| compound | space group | method | bulk modulus [GPa] |
|---|---|---|---|
| GaAlS3 | Cc, No. 9 | r2SCAN+rVV10 | 41 |
| MgOsB2 | Pnma, No. 62 | r2SCAN | 211 |